Simulation summary

Crystal; Case; Functional; Remark; Result
Mg/Ge co-substituted wurtzite AlN with cation-site fractions of 12.5% Mg and 12.5% Ge; stress-free, one quasi-random Al36Mg6Ge6N48 cell, single domain; r2SCAN+rVV10; not checked against measurements; "elastic modulus C11 370 GPa; elastic modulus C12 132 GPa; elastic modulus C13 102 GPa; elastic modulus C33 349 GPa; elastic modulus C44 110 GPa"
Mg/Ta co-substituted wurtzite GaN with cation-site fractions of 8.33% Mg and 4.17% Ta; stress-free, one quasi-random Ga42Mg4Ta2N48 cell, single domain; r2SCAN+rVV10; not checked against measurements; "elastic modulus C11 335 GPa; elastic modulus C12 132 GPa; elastic modulus C13 102 GPa; elastic modulus C33 355 GPa; elastic modulus C44 89 GPa"
cerium-doped HfO₂ in the polar Pca2_1 phase, Ce on 6.25% of cation sites; (001) film at +1% biaxial strain, one quasi-random Hf30Ce2O64 cell, single domain, axis 1 the long one and 3 along the polarization as counted from fluorite; r2SCAN+rVV10; not checked against measurements; "elastic modulus C11 342 GPa; elastic modulus C22 396 GPa; elastic modulus C33 378 GPa; elastic modulus C23 126 GPa; elastic modulus C13 101 GPa; elastic modulus C12 126 GPa"
ferroelectric orthorhombic phase of ZrO₂ with 12.5% Ge on cation sites, the dopants in a cluster of adjacent sites; stress-free, Zr28Ge4O64 cell, single domain, axis 1 the long one and 3 along the polarization as counted from fluorite; DFT-PBEsol; not checked against measurements; "elastic modulus C11 302 GPa; elastic modulus C22 364 GPa; elastic modulus C33 362 GPa; elastic modulus C23 131 GPa; elastic modulus C13 96 GPa; elastic modulus C12 129 GPa"